Calculated properties

ωB97M-V//ωB97X-D3(BJ) run on the gas-phase dissociative electron attachment e⁻ + MgPhCl → MgPh + Cl⁻ (remark: not checked against measurements) finished: thermodynamic energy threshold E_thr at 0 K = 1.31 eV
B2GP-PLYP-D3(BJ)//ωB97X-D3(BJ) run on the gas-phase dissociative ionization e⁻ + Ni(CO)3(NCMe) → Ni(CO)2(NCMe)⁺ (rearranged) + CO + 2 e⁻, NCMe: acetonitrile (remark: not checked against measurements; the double hybrid and the other functionals disagree) finished: thermodynamic energy threshold E_thr at 0 K = 9.70 eV
ωB97M-V//ωB97X-D3(BJ) run on gas-phase ion-pair formation e⁻ + Cu(nacnac)(SMe2) → Cu(SMe2)⁻ (as loosely held pieces) + nacnac⁺ (rearranged) + e⁻, nacnac: N,N'-dimethyl-2,4-pentanediiminato (remark: not checked against measurements; a ground state's spin is unsure) finished: thermodynamic energy threshold E_thr at 0 K = 7.50 eV
CCSD(T)//ωB97X-D3(BJ) run on the gas-phase dissociative ionization e⁻ + Si(NH2)(OMe)3 → Si(OMe)3 + NH2⁺ + 2 e⁻ (remark: not checked against measurements) finished: thermodynamic energy threshold E_thr at 0 K = 16.09 eV
CCSD(T)//ωB97X-D3(BJ) run on gas-phase dissociative ionization e⁻ + Al(OEt)3 → Al(OEt)2⁺ (rearranged) + OEt + 2 e⁻ (remark: not checked against measurements; a structure keeps a stray imaginary mode) finished: thermodynamic energy threshold E_thr at 0 K = 11.64 eV
CCSD(T)//ωB97X-D3(BJ) run on gas-phase DEA reaction ZrF4(NH3) + e⁻ → ZrF3(NH3)⁻ + F (remark: not checked against measurements) finished: thermodynamic energy threshold E_thr at 0 K = 6.16 eV
CCSD(T)//ωB97X-D3(BJ) run on gas-phase dissociative electron attachment e⁻ + SiMe3(OiPr) → SiMe3⁻ + OiPr (remark: not checked against measurements) finished: thermodynamic energy threshold E_thr at 0 K = 4.29 eV
B2GP-PLYP-D3(BJ)//ωB97X-D3(BJ) run on gas-phase dissociative electron attachment e⁻ + SnCl3(hfac) → SnCl2(hfac) + Cl⁻, hfac: hexafluoroacetylacetonato (remark: not checked against measurements) finished: thermodynamic energy threshold E_thr at 0 K = -0.15 eV
B2GP-PLYP-D3(BJ)//ωB97X-D3(BJ) run on gas-phase dissociative electron attachment e⁻ + Y(OH)(OiPr)2 → Y(OiPr)2⁻ + OH (remark: not checked against measurements) finished: thermodynamic energy threshold E_thr at 0 K = 4.45 eV
CCSD(T)//ωB97X-D3(BJ) run on gas-phase ion-pair formation e⁻ + SnMe3(iPr) → SnMe2(iPr)⁺ + CH3⁻ + e⁻ (remark: not checked against measurements) finished: thermodynamic energy threshold E_thr at 0 K = 9.20 eV
B2GP-PLYP-D3(BJ)//ωB97X-D3(BJ) run on gas-phase dissociative ionization e⁻ + Pt(OH)(hfac) → Pt(hfac)⁺ + OH + 2 e⁻, hfac: hexafluoroacetylacetonato (remark: not checked against measurements) finished: thermodynamic energy threshold E_thr at 0 K = 11.63 eV
PBE0-D3(BJ)//ωB97X-D3(BJ) run on gas-phase ion-pair formation e⁻ + NiH(iPr-amd) → NiH⁻ + iPr-amd⁺ (rearranged) + e⁻, iPr-amd: N,N'-diisopropylacetamidinato (remark: not checked against measurements; a ground state's spin is unsure) finished: thermodynamic energy threshold E_thr at 0 K = 8.13 eV